Compound	System	Functional	Remark	Bader charge on the reacting O atom in the transition state [e]	Bader charge on the reacting Si atom in the transition state [e]	Bader charge on the reacting Mo atom in the transition state [e]	Bader charge on the reacting Cl atom in the transition state [e]
amorphous SiO₂ film surface with an areal OH density of 4.1/nm²	reaction O-[C8H11O2Si]* + MoCl5 → O-MoCl4* + [C8H11O2Si]Cl at a full inhibitor layer of trimethoxy(phenyl)silane (bound by SiPh(OMe)3 + H* → SiC8H11O2* + CH4O; 2.1 per nm²), less one molecule per cell,, simulation cell cross-section 1.45 nm²	r2SCAN+rVV10	one patch of a glass that a learned potential made; the reference layer relaxed to a lower form; the slab has a lower form	-1.49	3.12	2.17	-0.67